First-principles data

chalcopyrite CdSnAs2 (No. 122) by MACE-MPA-0+D3(BJ) (machine-learned potential) → lowest optical phonon at the zone centre (negative if imaginary) 24.36 cm⁻¹
cubic MnAlTe (No. 216), with the lattice vectors of MnRhTe by HSE06 (remark: doubtful) → lowest optical phonon at the zone centre (negative if imaginary) 97.61 cm⁻¹
AsSI (C2/m), on the lattice of SbSI by r²SCAN+D3(BJ) → lowest optical phonon at the zone centre (negative if imaginary) -105.3 cm⁻¹
tetragonal TaNbPd2 (No. 123) by r2SCAN → lowest optical phonon at the zone centre (negative if imaginary) 98.18 cm⁻¹
cassiterite (SnO2), +1.5% biaxial strain in (100), no Poisson relaxation by r2SCAN → lowest optical phonon at the zone centre (negative if imaginary) 138.6 cm⁻¹
Bi2Te3-type In2Te3, [11-20] axis strained uniaxially by +3% by r²SCAN+D3(BJ) → lowest optical phonon at the zone centre (negative if imaginary) -47.08 cm⁻¹
2H-AlN, [0001] axis strained uniaxially by +1% by PBEsol → lowest optical phonon at the zone centre (negative if imaginary) 232.4 cm⁻¹, mean lattice thermal conductivity at 300 K 293.5 W/(m K), lattice thermal conductivity across the c axis at 300 K 305.6 W/(m K), lattice thermal conductivity along the c axis at 300 K 269.3 W/(m K), mean lattice thermal conductivity at 300 K with a single isotope of each element 293.8 W/(m K); vs observed: unstrained AlN (2H, P63mc): thermal conductivity = 2.85 W/(cm K); unstrained AlN (P63mc): thermal conductivity = 180 W/(m K) (substrate ceramic); unstrained AlN (wurtzite, P63mc): thermal conductivity = 180 W/(m K) (ceramic)
tetragonal HfSnO4 (No. 113) by r2SCAN → lowest optical phonon at the zone centre (negative if imaginary) 101.6 cm⁻¹, mean lattice thermal conductivity at 300 K 21.25 W/(m K), lattice thermal conductivity along the c axis at 300 K 25.72 W/(m K)
monoclinic TeO2 (No. 5), pressurized to 4.5 GPa by r2SCAN → lowest optical phonon at the zone centre (negative if imaginary) 122.5 cm⁻¹
trigonal Sn3Pb3Si2 (No. 156), (0001) in-plane biaxial strain of -0.5% by PET-OMat-S (machine-learned potential) → lowest optical phonon at the zone centre (negative if imaginary) 13.56 cm⁻¹
orthorhombic Cs2K3NaH4Br2 (No. 38) by PET-MAD-S 1.6+D3(BJ) (machine-learned potential) → lowest optical phonon at the zone centre (negative if imaginary) 39.07 cm⁻¹
MgCd2Hg2Te5 (I-4m2) by AM05 → lowest optical phonon at the zone centre (negative if imaginary) 19.38 cm⁻¹